amorphous SiO2 with 4.1 OH per nm², carrying the product of O-H* + Ru(EtCp)(dmpd) → O-Ru(EtCp)* + Hdmpd, reaction Ru(EtCp)* + H2 → RuH(EtCp)* + H* (with that H on an atom that held the fragment), 1.45 nm² cell by r²SCAN+rVV10 (remark: one patch of a glass that a learned potential made; the precursor's own reaction is doubtful; the reference surface isn't in its lowest form; the reference surface relaxed to a lower form; the slab has a lower form) => d_TS(H–O) of the bond formed in the reaction 1.18 Å, d_TS(Ru–H) of the bond formed in the reaction 1.73 Å, H-H distance at the transition state, for a bond that the reaction breaks 1.13 Å, lower bound on ν_imag of the transition state 702 cm⁻¹
hydroxylated α-Al2O3(0001) surface (15.3 bridging OH nm⁻²), reaction O-H* + SiPh(OMe)3 → O-SiPh(OMe)2* + MeOH (first ligand exchange), 1.37 nm² cell by r²SCAN+rVV10 => transition-state interatomic distance of the H–O bond made in the reaction 1.97 Å, transition-state interatomic distance of the Si–O bond made in the reaction 1.74 Å, R(O-H) in the transition-state geometry, bond broken 0.97 Å, R(Si-O) in the transition-state geometry, bond broken 1.78 Å, lower bound on the magnitude of the imaginary frequency at the transition state 908 cm⁻¹
amorphous HfO2 surface bearing 6.7 OH groups per nm², reaction C6H11O* + H* → C6H12O at a full inhibitor layer of 3-hexyne (bound by hexyne + H* → C6H11*; 2.5 per nm²), 1.19 nm² cell by r²SCAN+rVV10 (remark: one patch of a glass that a learned potential made) => d_TS(H–O) of the bond formed in the reaction 1.20 Å, O–H separation at the saddle point for the bond that breaks 1.23 Å, O–Hf separation at the saddle point for the bond that breaks 2.24 Å, lower bound on ν_imag of the transition state 903 cm⁻¹, ΔZPE‡ -0.10 eV
amorphous TiO2 surface bearing 4.1 OH groups per nm², reaction AcOH → OAc* + H* (by O-H scission; AcOH = acetic acid), 1.46 nm² cell by r²SCAN+rVV10 (remark: one patch of a glass that a learned potential made) => d_TS(H–O) of the bond formed in the reaction 1.10 Å, d_TS(O–Ti) of the bond formed in the reaction 3.09 Å, O–H separation at the saddle point for the bond that breaks 1.35 Å, lower bound on ν_imag of the transition state 96 cm⁻¹